First-principles data

Q: What does Kwant give for Bi1 Na2 Rb1 (space group Fm3̄m) (inversion: 0.31, field: 1.5)?
A: The J_tunnel is 7797.5 kA/cm².